DFT results

[DFT-PBEsol] Hf3ZrO8 (space group Pmm2), +1.5% biaxial strain in the (100) plane: directional harmonic mean hole mass ⟨1/mh*⟩⁻¹ = 1.191 mₑ, strain energy = 4.150 meV/atom, average in-plane stress (σxx + σyy)/2 (tensile > 0) = 4.239 GPa
[GFN1-xTB (tight binding)] ZrTi5N6 (space group C2/m), +2% biaxial strain in the (001) plane: strain energy = 9.463 meV/atom, average in-plane stress (σxx + σyy)/2 (tensile > 0) = 7.541 GPa